CuAuF6 in P21/c, at 300 K by r²SCAN → lattice thermal conductivity 4.8 W/(m K), isotopically pure lattice thermal conductivity 4.8 W/(m K), lattice thermal conductivity in 100 nm grains 4.0 W/(m K), lattice thermal diffusivity 1.8 mm²/s, isochoric heat capacity 2.66 MJ/(m³ K), heat capacity weighted anharmonic linewidth percent of frequency 3.5
GaTeF in Pnnm, No. 58, T = 300 K by r²SCAN+rVV10 → lattice thermal conductivity (a) 1.6 W/(m K), lattice thermal conductivity (b) 0.99 W/(m K), lattice thermal conductivity (c) 3.1 W/(m K)
BaPbGeO4 in P212121, at 300 K by r²SCAN → lattice thermal conductivity 1.3 W/(m K), isotopically pure lattice thermal conductivity 1.3 W/(m K), lattice thermal conductivity in 100 nm grains 0.98 W/(m K), lattice thermal diffusivity 0.67 mm²/s, isochoric heat capacity 1.93 MJ/(m³ K), heat capacity weighted anharmonic linewidth percent of frequency 3.4
RuPS in P21/c, at 300 K by r²SCAN → lattice thermal conductivity 39 W/(m K), isotopically pure lattice thermal conductivity 42 W/(m K), lattice thermal conductivity in 100 nm grains 19 W/(m K), lattice thermal diffusivity 17 mm²/s, isochoric heat capacity 2.28 MJ/(m³ K), heat capacity weighted anharmonic linewidth percent of frequency 0.24
Sr$_2$FeO$_3$Cl in P4/nmm, No. 129, T = 300 K by r²SCAN+U → lattice thermal conductivity 3.9 W/(m K), isotopically pure lattice thermal conductivity 4.0 W/(m K), lattice thermal conductivity in 100 nm grains 3.1 W/(m K), lattice thermal diffusivity 1.8 mm²/s, isochoric heat capacity 2.25 MJ/(m³ K), heat capacity weighted anharmonic linewidth percent of frequency 2.8
K2PaSe3 in C2/m, at 600 K by r²SCAN+rVV10 → lattice thermal conductivity (a) 1.2 W/(m K), lattice thermal conductivity (b) 1.0 W/(m K), lattice thermal conductivity (c) 0.70 W/(m K)
Ag$_3$Mg$_2$PtO$_6$ in C2/m, No. 12, T = 300 K by r²SCAN (remark: metallic, and in good metals electrons carry most of the heat; the lattice part leaves out scattering by electrons, so may be too high) → lattice thermal conductivity (a) 12 W/(m K), lattice thermal conductivity (b) 11 W/(m K), lattice thermal conductivity (c) 23 W/(m K)
BiI$_2$Br in C2/m, No. 12, T = 300 K by r²SCAN+rVV10 → lattice thermal conductivity (a) 0.60 W/(m K), lattice thermal conductivity (b) 0.53 W/(m K), lattice thermal conductivity (c) 0.36 W/(m K)
AgBiIn$_4$S$_8$ in R3m, No. 160, T = 300 K by r²SCAN → lattice thermal conductivity 1.7 W/(m K), isotopically pure lattice thermal conductivity 1.7 W/(m K), lattice thermal conductivity in 100 nm grains 1.1 W/(m K), lattice thermal diffusivity 1.0 mm²/s, isochoric heat capacity 1.61 MJ/(m³ K), heat capacity weighted anharmonic linewidth percent of frequency 3.9
Ba2La(CO3)3F in P21/m, at 300 K by r²SCAN → lattice thermal conductivity (a) 1.5 W/(m K), lattice thermal conductivity (b) 1.7 W/(m K), lattice thermal conductivity (c) 1.4 W/(m K)
MgSnF$_6$ in R$\bar{3}$, No. 148, T = 600 K by r²SCAN → lattice thermal conductivity 3.0 W/(m K), isotopically pure lattice thermal conductivity 3.0 W/(m K), lattice thermal conductivity in 100 nm grains 2.7 W/(m K), lattice thermal diffusivity 1.0 mm²/s, isochoric heat capacity 2.92 MJ/(m³ K), heat capacity weighted anharmonic linewidth percent of frequency 5.6
Ca$_2$SnTe$_3$ in Immm, No. 71, T = 300 K by r²SCAN+rVV10 → lattice thermal conductivity (a) 2.2 W/(m K), lattice thermal conductivity (b) 3.8 W/(m K), lattice thermal conductivity (c) 2.0 W/(m K)
Cr$_2$VMoO$_6$ in R3, No. 146, T = 600 K by r²SCAN+U → lattice thermal conductivity (a) 7.6 W/(m K), lattice thermal conductivity (b) 7.6 W/(m K), lattice thermal conductivity (c) 7.8 W/(m K)
WO3 in P212121, at 300 K by r²SCAN → lattice thermal conductivity (a) 7.9 W/(m K), lattice thermal conductivity (b) 10 W/(m K), lattice thermal conductivity (c) 5.4 W/(m K)
PdP3O9 in P-1, at 300 K by r²SCAN → lattice thermal conductivity 4.7 W/(m K), isotopically pure lattice thermal conductivity 4.7 W/(m K), lattice thermal conductivity in 100 nm grains 3.2 W/(m K), lattice thermal diffusivity 2.5 mm²/s, isochoric heat capacity 1.85 MJ/(m³ K), heat capacity weighted anharmonic linewidth percent of frequency 1.6
Ca$_2$V$_2$O$_7$ in P$\bar{1}$, No. 2, T = 300 K by r²SCAN → lattice thermal conductivity (a) 2.8 W/(m K), lattice thermal conductivity (b) 2.3 W/(m K), lattice thermal conductivity (c) 2.1 W/(m K)